When Sc2Rh4ZnAl [R-3m] is calculated with HSE06, the calculated band gap is 0.00 eV.